1. hydroxylated α-cristobalite SiO₂(101) (single silanols, 4.9 OH/nm²), band of the Si-O stretch of OH bonded to Si (mixed with the motion of the slab's own bonds; the higher in wavenumber of 2 such; 2 modes per cell) at the reacting site before the step O-HfCl3* + MeNH2 → O-HfCl2(NHMe)* + HCl (earlier: HfCl4 binds at O-H and loses Cl as HCl), in-plane cell area of 1.6 nm²: r2SCAN+rVV10 (remark: such values missed their lab check in r2SCAN+rVV10) harmonic wavenumber of the band's lowest mode 967 cm-1, harmonic wavenumber of the band's highest mode 988 cm-1, harmonic wavenumber (as seen by a field normal to the surface) 973 cm-1, harmonic wavenumber (as seen by a field parallel to the surface) 984 cm-1